Calculated properties

tetragonal KO2 (I4/mmm) by rVV10 → spin magnetic moment μS on the oxygen atom 0.33 μB